DFT results

Compound	Space group	Case	Theory	Remark	Result
orthorhombic KNaNiF₅	#47	-	r2SCAN+U	-	ΔEf -2.49 eV per atom
La4CuMn3O12	P-1	-	PBE+U	-	ΔEf -2.75 eV per atom
rhombohedral RbFe(SeO₃)(SeO₄)	#166	-	a test of r2SCAN+U's magnetic order (no splitting calculated)	-	average altermagnetic spin splitting (HSE06) 0.000 eV
monoclinic NaVWO₆	#8	-	r2SCAN+rVV10	-	shear modulus μ 41 GPa; modulus of elasticity 104 GPa
CuGe2P3	Cc	(001) surface	r²SCAN	may be polar	surface formation energy 0.89 J m-2
Co2Al4Si	C2/m	-	r²SCAN	-	ρ 4.43 g/cm³; energy relative to competing phases 61 meV/atom; energy of cohesion 4.41 eV per atom; DOS at the Fermi level 0.36 per eV per atom
BaCuSi2O6	Cmcm	element: O	r²SCAN	-	average binding energy of interstitial O -0.08 eV per atom; relative volume change on filling with oxygen 1.0 %
orthorhombic Cs₂AgNbSe₄	#70	-	r2SCAN+rVV10	-	mean atomic volume 50.0 A^3/atom
tetragonal ZrNb₂H₄	#88	-	r²SCAN	-	ρ 6.81 g/cm³; energy relative to competing phases 60 meV/atom; energy of cohesion 4.36 eV per atom; DOS at the Fermi level 0.43 per eV per atom
BeFeN2	I-42d	-	r²SCAN	-	ρ 4.36 g/cm³; energy of cohesion 4.87 eV per atom; DOS at the Fermi level 0.45 per eV per atom
trigonal CsP₂N₃F₂	#157	-	r²SCAN	-	ρ 3.59 g/cm³; energy relative to competing phases -35 meV/atom
cubic TaIr₂Zn	#225	-	PBE	-	ΔEf -0.42 eV per atom
monoclinic SrFeF₆	#12	-	r2SCAN+U	-	mean atomic volume 12.8 A^3/atom
K3Co3GeO8	P-4	-	r2SCAN+U	the magnetic order is undecided	site magnetic moment (max.) 2.78 μB; saturation magnetization 0.20 T
rhombohedral Ce₂NTe	#166	-	r²SCAN	-	net magnetic moment μ 0.00 μB/atom
rhombohedral BiCuO₃	#161	-	r2SCAN linear response, Monte Carlo	-	T_N (linear response) 596 K
orthorhombic K₂Pt₃Se₄	#69	-	HSE06	-	calculated energy gap 1.64 eV
tetragonal ordered CsI₀.₇₅Cl₀.₂₅	#123	-	r2SCAN+rVV10	-	ρ 4.53 g/cm³; energy relative to competing phases 17 meV/atom; energy of cohesion 3.02 eV per atom
tetragonal Co₂PdS₃	#131	-	r2SCAN+rVV10	-	mean atomic volume 17.9 A^3/atom
cubic CsSrCl3	Pm-3m	-	r²SCAN	-	ρ 2.98 g/cm³; energy relative to competing phases 14 meV/atom; energy of cohesion 3.89 eV per atom
cubic Hf₂ReRu₃Si₂	#224	-	PBE	-	shear modulus μ 86 GPa; modulus of elasticity 230 GPa
GdZrSb	I4/mmm	-	r²SCAN	-	site magnetic moment (max.) 7.30 μB; saturation magnetization 0.00 T; Fermi-level spin polarization magnitude 0.0 %; magnetic energy difference ΔE = E_other − EFM (lowest-energy other order) 0.0 meV per magnetic atom
double perovskite Cs₂KBiCl₆	-	-	r2SCAN+rVV10	-	mean atomic volume 35.2 A^3/atom
orthorhombic RbPdCrF₆	#62	-	r2SCAN+U fit to orders, mean field	-	TC^MFA (total-energy mapping) 123 K